Computed values

Compound; Symmetry; System; Method; Remark; Result
TaAs; I41md; (110) surface, 6.1 Å film; DFT-r2SCAN; -; VBM depth below vacuum 4.13 eV
SiSn; Imm2; (010) slab, d_slab = 4.2 Å, hydrogen termination; PBE+D3; -; VBM depth below vacuum 4.24 eV
ilmenite-type ZnGeO3; R-3; neutral vacancy on the Zn sublattice, 40 atoms/cell; AM05; -; "net μ_spin per cell 2 μ_B; max. atomic spin moment ms 0.169 μ_B"
TaS2; -; 2D form; DFT-PBE; -; work function Φ 5.11 eV
Cu2HgSnS4; I-42m; neutral Sn vacancy, 32-atom cell; DFT-PBEsol; doubtful: the moment doesn't fit the electron count, so bands are partly filled on this k-mesh; "net μ_spin per cell 0.750 μ_B; max. atomic spin moment ms 0.043 μ_B"
Pb2HfTiO6; P4mm; Al-for-Pb substitution, 1/8 substitution; DFT-PBE; -; "unit-cell parameter a 5.700 Å; c 4.329 Å; ⟨d⟩ from the doped site to its 4 NNs 1.827 Å; relative change in mean atomic volume 0.208 %"
TiV3O8; Immm; (001) slab, 9.8 Å thick film; DFT-r2SCAN; -; work function Φ 5.76 eV
Ni2GeSi; P2_1; (100) slab, 14.0 Å thick film; PW91; doubtful: it includes the strain energy of another functional's geometry; surface energy per unit area 0.62 J/m²